Compound	System	Method	Remark	Contribution of the assigned motion to the band [%]
amorphous SiO2 with 4.1 OH per nm²	band of the bend of OH bonded to Si (mixed with the motion of the slab's own bonds; the 3rd highest in wavenumber of 3 such; one mode per cell) at the reacting site before the step O-H* + Hf(NEtMe)4 → O-Hf(NEtMe)3* + HNEtMe, 1.5 nm² cell	r²SCAN+rVV10	one small patch, and a learned potential made the glass; less sure, as it couples to atoms that were held	69